Calculated properties

DFT-r2SCAN predicts that cubic boron monoarsenide in F-43m, #216 (compressed along the [110] axis, cell otherwise free to relax) has an interatomic distance of the most elongated B-As neighbor pair at 10% strain in compression of 2.060 angstrom, an interatomic distance of the most elongated B-As neighbor pair at 12% strain in compression of 2.056 angstrom, an interatomic distance of the most elongated B-As neighbor pair at 14% strain in compression of 2.049 angstrom, an interatomic distance of the most elongated B-As neighbor pair at 16% strain in compression of 2.044 angstrom, an interatomic distance of the most elongated B-As neighbor pair at 18% strain in compression of 2.039 angstrom and an interatomic distance of the most elongated B-As neighbor pair at 18.5% strain in compression of 2.039 angstrom.